Calculated properties

[ωB97M-V with measured sublimation enthalpies] reaction 1/4 [Al(CH3)2Cl]2(g) + 1/4 [CuCl]4(g) → Cu(s) + 1/2 AlCl3(g) + CH3(g) (remark: this method missed its lab check): enthalpy of reaction at 298 K = 1.17 eV
[ωB97M(2) with measured sublimation enthalpies] reaction Ir(hfac)(CO)2(g) + 25/2 H2(g) → Ir(s) + 2 CO2(g) + 5 CH4(g) + 6 HF(g), hfac: hexafluoroacetylacetonate (remark: the same calculation in ωB97M-V missed its lab check): enthalpy of reaction at 298 K = -9.03 eV
[ωB97M(2) with measured sublimation enthalpies] the reaction Ni(iPr-dad)2(g) + 10 CH3CH(CH3)OH(g) → Ni(s) + 10 CH3C(CH3)O(g) + 4 HCN(g) + 12 CH4(g), iPr-dad: 1,4-diisopropyl-1,4-diazabutadiene (remark: the same calculation in ωB97M-V missed its lab check): enthalpy of reaction at 298 K = 2.07 eV
[ωB97M-V with measured sublimation enthalpies] reaction MoCp2Cl2(g) + 5/7 (CH3)3CNH2(g) → Mo(s) + 16/7 CpH(g) + 5/7 CH3CN(g) + 2 HCl(g) (remark: this method missed its lab check): enthalpy of reaction at 298 K = 2.43 eV
[ωB97M(2) with measured sublimation enthalpies] reaction WO2Cl2(g) + 2/3 NH3(g) → W(s) + 1/3 N2(g) + O2(g) + 2 HCl(g) (remark: the same calculation in ωB97M-V missed its lab check): enthalpy of reaction at 298 K = 6.04 eV
[ωB97M-V with measured sublimation enthalpies and rev-vdW-DF2's formation energy of the solid] TiF4(g) + 6 SiH3Cl(g) → TiSi2(s) + SiF4(g) + 3 SiCl2(g) + 9 H2(g) (remark: this method missed its lab check): enthalpy of reaction at 298 K = 1.64 eV